Computed values

Formula  Space group  Case  Method  Result  observed
AlBa4Si3  #26  -  r²SCAN  root-mean-square Fermi speed ⟨v_F²⟩^(1/2) 2.71 10⁵ m/s  -
PdCdF4  #140  temperature: 300  r²SCAN  4-phonon to total scattering rate ratio for heat-carrying modes (phonon BTE, r2SCAN, 300 K) 8 %; cutoff MFP giving half of the total lattice thermal conductivity at 300 K by the BTE with the r2SCAN meta-GGA 25.4 nm  -
GeS  Cmcm  -  r2SCAN+D4  mass density 3.59 g/cm3; formation energy with respect to competing phases 27 meV atom⁻¹  GeS (amorphous): density = 3.31 g/cm³
HgNa2Se2  #72  -  r2SCAN+rVV10  formation energy with respect to competing phases 47 meV atom⁻¹  -